DFT results

crystal & space group & case & method & result \\
\hline
HfNb₂VN₄ & P3m1 & neutral nitrogen vacancy defect (Va_{N}) (next to 3 Hf and 3 Nb), 32-atom cell, from the pure elements & PET-OMat-S (machine-learned potential) & defect formation energy 2.76 eV \\
ReSeTe & - & As substituting for Se (site 1 of 2) in a sheet, 1 in 12 & hybrid DFT (HSE06) & calculated widest gap in the density of states around EF 1.264 eV; calculated energy separation between the highest filled and lowest empty states 0.000 eV \\
scandium sesquitelluride & P-1 & neutral scandium vacancy defect (Vac_{Sc}) (site 1 of 2), 30-atom cell & DFT (r2SCAN) & calculated widest gap in the density of states around EF 0.690 eV; calculated energy separation between the highest filled and lowest empty states 0.000 eV \\
MgZn₆O₇ & Imm2 & neutral oxygen vacancy defect (Vac_{O}) (site 3 of 4), 28-atom cell & DFT (r2SCAN) & average outward breathing displacement of the defect's nearest neighbours -0.193 Å; displacement d_max of the most displaced host atom 0.247 Å \\